isolated Ru adatom on Cu(111) under 1.5% biaxial compressive strain; transition-state theory on RPBE with r2SCAN+rVV10's prefactor (remark: not checked against measurements; only a scale, as the barrier is under 3 kT); rate per path of hopping in the easiest direction (25 °C): 8e+11 s⁻¹; rate per path of hopping in the easiest direction (100 °C): 9.4e+11 s⁻¹; rate per path of hopping in the easiest direction (250 °C): 1.1e+12 s⁻¹; rate per path of hopping in the easiest direction (400 °C): 1.3e+12 s⁻¹